Simulation summary

Within mBEEF, a Sr2In2O5(100) slab (space group C2/m) (t_film = 19.2 Å) is found to have an electron affinity (EA) of 2.31 eV.
Within MS-PBEl, an atomically thin sheet of ordered ScOCl0.5Br0.5 (remark: doubtful) is found to have an electron affinity (EA) of 3.63 eV.
An atomically thin sheet of ordered BiSbS0.5Te2.5 (space group Cm) (1-layer) was studied in LDA, where its electron affinity (EA) equals 4.60 eV.
Within LDA, a BeTl2SiTe4(100) slab (space group I-42m) (t_film = 12.5 Å) is found to have an electron affinity (EA) of 5.01 eV.
Within BEEF-vdW, an ordered Mg0.5Zn0.5O(100) slab (space group Pna2_1) (t_film = 5.7 Å) is found to have an electron affinity (EA) of 3.68 eV.
a WC-type ZrSe(11-20) slab (space group P-6m2) (t_film = 15.9 Å) was studied in MS-PBEl, where its electron affinity (EA) equals 3.13 eV.
Within PBEsol, a KICl2(11-20) slab (space group P6_3/mmc) (t_film = 5.0 Å) is found to have an electron affinity (EA) of 3.86 eV.
An atomically thin sheet of orange HgI2 (space group I4_1/amd) (1-layer) was studied in HISS, where its electron affinity (EA) equals 4.10 eV.
The (11-20) surface of CsMnBiCl6 (space group P312) (3.4 Å film) was studied in r2SCAN, where its electron affinity (EA) equals 3.84 eV.
a HfSnGe2O8(010) slab (space group Imm2) (t_film = 9.9 Å) was studied in r2SCAN+D3(BJ), where its electron affinity (EA) equals 5.10 eV.
Within HSE06@PBE, the (100) surface of Ga5NP4 (space group Imm2) (3.7 Å film) is found to have an electron affinity (EA) of 3.42 eV.
Within r2SCAN+D4, a NaMgSb(101) slab (space group P4/nmm) (t_film = 11.8 Å) is found to have an electron affinity (EA) of 3.94 eV.